{"formula": "low-density a-InGaZnO4 (ρ = 5.53 g/cm³)", "case": "Ga atom (bonded to 4 O; 3.58 Å from the defect) at interstitial H (charge -1; as H on metal; nearest metals In at 1.8 Å, In at 2.3 Å, Ga at 3.2 Å, Zn at 3.5 Å and Ga at 3.5 Å)", "xc": "LAK on r²SCAN geometries", "remark": "such values missed their lab check; a learned potential made the glass; usually not the lowest form at this charge", "quadrupole coupling C_Q of ⁷¹Ga [MHz]": -9.3}
{"formula": "TiN(100) surface, no adsorbates or surface termination groups", "case": "reaction Sn(NMe2)4 → Sn(NMe2)3* + NMe2* (dissociative adsorption), slab model with a 1.16 nm² lateral cell", "xc": "r²SCAN+rVV10", "remark": "not checked against measurements", "reaction energy (from the separated reactants to the product) [eV]": -3.66, "reaction energy (from the separated reactants to the product, at the best site found) [eV]": -4.84}
{"formula": "pristine Ru(0001)", "case": "reaction Ru(EtCp)2 → C14H17Ru* + H* (by C-H scission; Ru(EtCp)2 = bis(ethylcyclopentadienyl)ruthenium) at a full inhibitor layer of butylamine (bound by BuNH2 → C4H10N* + ½ H2; 2.5 per nm²), less one molecule per cell,, 1.57 nm² of surface per supercell", "xc": "optB88-vdW//r²SCAN+rVV10", "remark": "not checked against measurements; a higher saddle may lie on the way; an unconfirmed saddle; the inhibitors move aside, over an unknown barrier", "transition-state energy (relative to the separated reactants) [eV]": -1.02, "activation barrier (from the adsorbed state) [eV]": 0.19, "shift of the transition-state energy by the inhibitor (inhibited less uninhibited surface, each at its best site) [eV]": 0.65}
{"formula": "α-quartz silicon(IV) oxide", "case": "Si self-interstitial, net spin moment: 0 μB for charge +2, 1 μB for charge +1, metastable defect configuration for charge +1", "xc": "HISS", "remark": "this method missed its lab check", "transition level above valence band (+2/+1) [eV]": 5.56, "transition level below conduction band (+2/+1) [eV]": 3.42}